Computed values

| formula | space group | functional | remark | formation enthalpy [eV atom⁻¹] |
|---|---|---|---|---|
| LiTiSi2O6 | C2/c, no. 15 | hybrid DFT (HSE06) | - | -2.90 |
| YScTi2V2Ir4 | C222, no. 21 | vdW-DF3-opt2 | - | -0.64 |
| BaSn2Te3 | C2/c, no. 15 | DFT (LDA) | doubtful: it includes the strain energy of another functional's geometry | -0.70 |
| Ta2WB6 | R-3m, no. 166 | WC | - | -0.50 |
| Ag2MoBr6 | R-3 | r2SCAN+rVV10 | - | -0.77 |
| PdTl2BrCl5 | I4mm, no. 107 | DFT-PBEsol | - | -0.75 |
| Zr5Ag | P4/mmm, no. 123 | PET-OMat-S (machine-learned potential) | - | -0.04 |
| Hf3Cu2Al7 | R-3m, no. 166 | DFT (r2SCAN) | - | -0.40 |
| BiSbSeTe2 | Cm, no. 8 | r2SCAN+rVV10 | doubtful: it includes the strain energy of another functional's geometry | -0.24 |
| CaCdPH | P6_3mc, no. 186 | BEEF-vdW | doubtful: it includes the strain energy of another functional's geometry | -0.54 |
| PdSiSe3 | C2/m, no. 12 | rev-vdW-DF2 | - | -0.36 |
| Nb3VCu8 | C2/m, no. 12 | PET-OMat-S (machine-learned potential) | - | 0.12 |
| CsY2Br7 | Cmmm, no. 65 | mBEEF | - | -2.19 |
| ordered Mg2PtIn0.5Al0.5 | P-6m2, no. 187 | hybrid DFT (HSE06) | doubtful: it includes the strain energy of another functional's geometry | -0.70 |
| La4RuCu2Au | Pmm2, no. 25 | vdW-DF-cx | doubtful: it includes the strain energy of another functional's geometry | -0.27 |
| Zr6VSb2 | P-62m, no. 189 | WC | doubtful: it includes the strain energy of another functional's geometry | -0.45 |
| Zr3AuC | Cmcm, no. 63 | r2SCAN+SOC | doubtful: it includes the strain energy of another functional's geometry | -0.81 |
| Ag4TeO4S | P2_13, no. 198 | DFT (r2SCAN) | - | -0.76 |
| BaPdGe2 | R-3m, no. 166 | WC | doubtful: it includes the strain energy of another functional's geometry | -0.67 |
| TaNb2Si2 | P4/mbm, no. 127 | hybrid DFT (HSE06) | doubtful: it includes the strain energy of another functional's geometry | -0.77 |
| NiPtAl2O8 | Pmmm, no. 47 | BEEF-vdW | - | -1.42 |
| Hg2SnGeAsP3 | P1 | BEEF-vdW | - | 0.10 |
| Sr8Ca | I4/mmm, no. 139 | BLYP | - | 0.00 |
| TiPdCuIn | F-43m, no. 216 | DFT-PBEsol | - | -0.39 |